First-principles data

Task: estimate the PBEsol result for O substituting for F in NaRhF6 [Fm-3m] (16.7% O).
Answer: degree of spin polarisation around E_F 32.71 %

Task: estimate the HSE06 result for a slab model of the (010) surface of FePd5 (thickness ≈ 11 Å, Ni substituted for the outermost Pd).
Answer: degree of spin polarisation around E_F -38.19 % and maximum local spin moment 3.717 μ_B

Q: What does r2SCAN+rVV10 give for the (11-20) surface plane of CoCu2Al4 [No. 166] (4.1 Å thick film)?
A: The degree of spin polarisation around E_F is 2.95 % and the maximum local spin moment is 1.792 μ_B.

Task: estimate the PBEsol result for Zn on the Fe site in Ba3Fe2SnO9 [No. 123] (1 of 4 replaced) (remark: doubtful).
Answer: degree of spin polarisation around E_F 4.59 %

Q: What does r²SCAN give for the (11-20) surface of Co3Cu [R-3m] (4.9 Å film) (remark: doubtful)?
A: The degree of spin polarisation around E_F is -49.85 %.

Q: What does PBEsol give for the (110) surface plane of L21 MnPd2Sn (8.9 Å thick film) (remark: doubtful)?
A: The degree of spin polarisation around E_F is -27.13 %.

Task: estimate the r²SCAN result for neutral antisite Fe on the Mn sublattice (next to 2 Cr, 4 Fe and 6 Mn) in CrMn5Fe2 [No. 139] (calculated in a cell of 32 atoms) (remark: doubtful).
Answer: degree of spin polarisation around E_F -36.78 %, net spin magnetic moment per cell 73.01 μ_B and maximum local spin moment 3.591 μ_B

Q: What does r2SCAN+rVV10 give for Zr substituting for Hf in HfCoAl2 [P4/mmm] (1 in 8) (remark: doubtful)?
A: The degree of spin polarisation around E_F is -13.89 % and the net spin magnetic moment per cell is 6.539 μ_B.